DFT results

MnCuBiGeO6 (space group Pnma) / r²SCAN+U / net moment 0.00 μB per atom
Ti2Ba2Te5 (space group P21/m) / r2SCAN meta-GGA (remark: the magnetic order is undecided) / net moment 0.22 μB per atom
MnCaO2 (space group I-42d) / r2SCAN meta-GGA / net moment 0.00 μB per atom
Mo2Au2CoTe5 (space group R-3m) / r²SCAN+rVV10 (remark: the magnetic order is undecided) / net moment 0.16 μB per atom
SnHgCs2 (space group I-4c2) / r2SCAN meta-GGA / net moment 0.00 μB per atom
CaMgFeTe3 (space group P21/m) / r2SCAN meta-GGA / net moment 0.00 μB per atom
Sr5C2Te (space group Cm) / r2SCAN meta-GGA / net moment 0.07 μB per atom
Mn2SnSiO6 (space group P21/c) / r²SCAN+U+rVV10 / net moment 0.00 μB per atom